Simulation summary

| Crystal | Symmetry | Method | Lowest optical phonon at the zone centre (negative if imaginary) [cm⁻¹] |
|---|---|---|---|
| Sc2YN3 | C2/m | PET-MAD-S 1.6 (machine-learned potential) | 146.0 |